DFT results

Q: What does DFT-PBEsol give for Na3PuO4 (space group Fmmm, orthorhombic) ((001)-plane biaxial strain: +2.4%) (remark: without LO-TO splitting)?
A: The top zone-centre optical mode is 593 cm^-1.

Q: What does DFT (r2SCAN) give for Nb2Ni2Zn3 (space group C2/m)?
A: The electronic DOS in a window of about ±0.2 eV centered on the Fermi energy is 0.628 states/eV per atom.

Task: estimate the rVV10 result for Co3Al4 (space group I4/mmm, tetragonal) ((001)-plane biaxial strain: +0.75%).
Answer: V/N 12.9 Å³ per atom

Q: What does PBEsol+DMFT give for Fe2Co3Ga (space group Cmmm)?
A: The computed E_g is 0.00 eV.

Task: estimate the DFT (r2SCAN) result for Pb2HfNbO6 (space group Fm-3m, cubic).
Answer: formation energy per atom -2.42 eV/atom

Task: estimate the DFT-PBEsol result for Ca2MnS3 (space group C2/m, monoclinic) (at p = 4 GPa).
Answer: V/N 19.1 Å³ per atom

Q: What does PBEsol+DMFT give for cubic Laves phase YCo2 (space group Fd-3m) (+1.6% biaxial strain in the (111) plane)?
A: The maximum long-time d-shell magnetic moment in the paramagnetic phase is 0.407 μB, the max. instantaneous d moment is 1.498 μB and the quasiparticle mass enhancement 1/Z is 1.667.

Q: What does PET-OMat-S (machine-learned potential) give for ScHf2Fe9 (space group R-3m, rhombohedral) ((0001)-plane biaxial strain: +1.5%)?
A: The strain energy per atom is 4.697 meV per atom and the average in-plane stress (tensile positive) is 3.647 GPa.